First-principles data

formula; space group; functional; result
AgRhK2H6; P-3m1; r2SCAN shifted to the HSE06 gap; "zero-frequency electronic refractive index 1.91; high-frequency relative permittivity 3.64; refractive index at 589 nm 1.99; zero-frequency electronic birefringence Δn(0) 0.292; 589 nm birefringence 0.380; Abbe coefficient 14"
WPr2N4; Fddd; r2SCAN shifted to the HSE06 gap; "zero-frequency electronic refractive index 2.55; high-frequency relative permittivity 6.49; refractive index at 589 nm 2.71; zero-frequency electronic birefringence Δn(0) 0.110; 589 nm birefringence 0.121; energy at which direct absorption first reaches 1 per micrometre 2.55 eV"
YBaS2F; P4/mmm; r2SCAN+rVV10 shifted to the HSE06 gap; "zero-frequency electronic refractive index 2.12; high-frequency relative permittivity 4.50; refractive index at 589 nm 2.21; zero-frequency electronic birefringence Δn(0) 0.196; 589 nm birefringence 0.245; Abbe coefficient 16"
CeBa2F8; C2/m; r2SCAN shifted to the HSE06 gap; "zero-frequency electronic refractive index 1.63; high-frequency relative permittivity 2.67; refractive index at 589 nm 1.66; zero-frequency electronic birefringence Δn(0) 0.030; 589 nm birefringence 0.033; Abbe coefficient 35"
Na3B7O12; P-1; r2SCAN shifted to the HSE06 gap; "zero-frequency electronic refractive index 1.52; high-frequency relative permittivity 2.31; refractive index at 589 nm 1.53; zero-frequency electronic birefringence Δn(0) 0.044; 589 nm birefringence 0.045; Abbe coefficient 84"
Fr2NaInCl6; Fm-3m; r2SCAN+rVV10 shifted to the HSE06 gap; "zero-frequency electronic refractive index 1.74; high-frequency relative permittivity 3.01; refractive index at 589 nm 1.76; Abbe coefficient 42; energy at which direct absorption first reaches 1 per micrometre 4.78 eV; calculated energy difference ΔE (absorption onset minus band gap) 0.25 eV"
BiTl3S3; P21/m; r2SCAN shifted to the HSE06 gap with spin–orbit coupling; "zero-frequency electronic refractive index 3.60; high-frequency relative permittivity 12.9; refractive index at 589 nm 4.33; zero-frequency electronic birefringence Δn(0) 0.033; 589 nm birefringence 0.076; energy at which direct absorption first reaches 1 per micrometre 0.97 eV"
Ag2K3CsSb2; Pm; r2SCAN+rVV10 shifted to the HSE06 gap; "zero-frequency electronic refractive index 2.64; high-frequency relative permittivity 6.97; refractive index at 589 nm 3.49; zero-frequency electronic birefringence Δn(0) 0.445; 589 nm birefringence 1.029; energy at which direct absorption first reaches 1 per micrometre 2.02 eV"
HfGeSe3; Pnma; r2SCAN+rVV10 shifted to the HSE06 gap; "zero-frequency electronic refractive index 3.00; high-frequency relative permittivity 8.98; refractive index at 589 nm 3.74; zero-frequency electronic birefringence Δn(0) 0.272; 589 nm birefringence 1.295; energy at which direct absorption first reaches 1 per micrometre 1.45 eV"
ScBi2Tl3S6; C2/m; r2SCAN+rVV10 shifted to the HSE06 gap; "zero-frequency electronic refractive index 3.24; high-frequency relative permittivity 10.5; refractive index at 589 nm 3.90; zero-frequency electronic birefringence Δn(0) 0.024; 589 nm birefringence 0.041; energy at which direct absorption first reaches 1 per micrometre 2.15 eV"
ThPb2F8; C2/m; r2SCAN shifted to the HSE06 gap with spin–orbit coupling; "zero-frequency electronic refractive index 1.77; high-frequency relative permittivity 3.15; refractive index at 589 nm 1.80; zero-frequency electronic birefringence Δn(0) 0.026; 589 nm birefringence 0.027; Abbe coefficient 44"
CmSF; P4/nmm; r2SCAN shifted to the HSE06 gap; "zero-frequency electronic refractive index 2.40; high-frequency relative permittivity 5.78; refractive index at 589 nm 2.53; zero-frequency electronic birefringence Δn(0) 0.183; 589 nm birefringence 0.237; energy at which direct absorption first reaches 1 per micrometre 3.04 eV"
C14H11ClN2O; P-1; r2SCAN+rVV10 shifted to the HSE06 gap; "zero-frequency electronic refractive index 1.82; high-frequency relative permittivity 3.32; refractive index at 589 nm 1.88; zero-frequency electronic birefringence Δn(0) 0.239; 589 nm birefringence 0.279; Abbe coefficient 20"
Ni3Ba2NaO6; C2/m; r2SCAN+U shifted to the HSE06 gap; "zero-frequency electronic refractive index 2.19; high-frequency relative permittivity 4.81; refractive index at 589 nm 2.39; zero-frequency electronic birefringence Δn(0) 0.187; 589 nm birefringence 0.293; energy at which direct absorption first reaches 1 per micrometre 1.95 eV"
Ba2Cu4Te4O11Cl4; P-1; r2SCAN shifted to the HSE06 gap; "zero-frequency electronic refractive index 1.94; high-frequency relative permittivity 3.77; refractive index at 589 nm 2.00; zero-frequency electronic birefringence Δn(0) 0.137; 589 nm birefringence 0.166; energy at which direct absorption first reaches 1 per micrometre 2.55 eV"
Cd3HgSe4; Pmn21; r2SCAN+rVV10 shifted to the HSE06 gap; "zero-frequency electronic refractive index 2.63; high-frequency relative permittivity 6.90; refractive index at 589 nm 2.73; zero-frequency electronic birefringence Δn(0) 0.005; 589 nm birefringence 0.023; energy at which direct absorption first reaches 1 per micrometre 1.18 eV"
Zr3BaO4F6; Fm-3m; r2SCAN shifted to the HSE06 gap; "zero-frequency electronic refractive index 1.85; high-frequency relative permittivity 3.42; refractive index at 589 nm 1.87; Abbe coefficient 55; energy at which direct absorption first reaches 1 per micrometre 6.80 eV; calculated energy difference ΔE (absorption onset minus band gap) 0.63 eV"
CsMnCl4; C2/m; r2SCAN+U+rVV10 shifted to the HSE06 gap; "zero-frequency electronic refractive index 1.85; high-frequency relative permittivity 3.41; refractive index at 589 nm 2.03; zero-frequency electronic birefringence Δn(0) 0.273; 589 nm birefringence 0.530; energy at which direct absorption first reaches 1 per micrometre 2.30 eV"
strontium pyroarsenate (Sr2As2O7); C2/m; r2SCAN shifted to the HSE06 gap; "zero-frequency electronic refractive index 1.66; high-frequency relative permittivity 2.75; refractive index at 589 nm 1.68; zero-frequency electronic birefringence Δn(0) 0.019; 589 nm birefringence 0.019; Abbe coefficient 53"
MgZnS2; R3m; r2SCAN shifted to the HSE06 gap; "zero-frequency electronic refractive index 2.12; high-frequency relative permittivity 4.50; refractive index at 589 nm 2.20; zero-frequency electronic birefringence Δn(0) 0.014; 589 nm birefringence 0.019; Abbe coefficient 21"
Mg2AsN3; Cmc21; r2SCAN shifted to the HSE06 gap; "zero-frequency electronic refractive index 2.06; high-frequency relative permittivity 4.26; refractive index at 589 nm 2.11; zero-frequency electronic birefringence Δn(0) 0.030; 589 nm birefringence 0.036; Abbe coefficient 30"
LiRb5Sb2; P63/mmc; r2SCAN+rVV10 shifted to the HSE06 gap; "zero-frequency electronic refractive index 2.46; high-frequency relative permittivity 6.07; refractive index at 589 nm 3.20; zero-frequency electronic birefringence Δn(0) 0.149; 589 nm birefringence 0.684; energy at which direct absorption first reaches 1 per micrometre 1.21 eV"
CsAgFeF6; Pnma; r2SCAN+U shifted to the HSE06 gap; "zero-frequency electronic refractive index 1.68; high-frequency relative permittivity 2.83; refractive index at 589 nm 1.81; zero-frequency electronic birefringence Δn(0) 0.233; 589 nm birefringence 0.433; energy at which direct absorption first reaches 1 per micrometre 2.48 eV"
Al2BiSe4; P4/nnc; r2SCAN shifted to the HSE06 gap with spin–orbit coupling; "zero-frequency electronic refractive index 2.76; high-frequency relative permittivity 7.64; refractive index at 589 nm 3.38; zero-frequency electronic birefringence Δn(0) 0.197; 589 nm birefringence 0.217; energy at which direct absorption first reaches 1 per micrometre 2.20 eV"